Er-doped rutile TiO2 with 2 Er replacing Ti and 1 O vacancy per 16 formula units, most stable configuration found, fully relaxed cell, P1 symmetry
functional: DD-PBE0 on r²SCAN+rVV10 geometries
remark: not checked against measurements; the rutile cell can't hold a distortion that may lower it; 4f levels left out
computed electronic band gap: 3.54 eV

Y-substituted GaN in the rocksalt structure (Y cation-site fraction 33.3%), zero pressure, one Ga32Y16N48 SQS
functional: HSE06 on r²SCAN+rVV10 geometries
remark: this method missed its lab check
computed electronic band gap (counting any defect levels): 2.50 eV